First-principles data

Ta2O5 with an amorphous structure, reaction Ta-O + HCl → Ta-Cl + H-O of one molecule with one Ta-O bond, at one 1.89 Å bond picked for a low transition state, with the attacked Ta bonded to 5 O, and the leaving O to 2 Ta at an angle of 160° to the bond, in the product
functional: r2SCAN+rVV10
remark: a learned potential made the glass; the attacked bond doesn't fully break
distance between the attacked Ta and the leaving O: 2.07 Å
distance from the molecule-derived Cl to the attacked Ta site: 2.40 Å
distance of the transferred hydrogen atom from the molecule's chlorine atom: 3.78 Å
r(leaving O···transferred H): 0.98 Å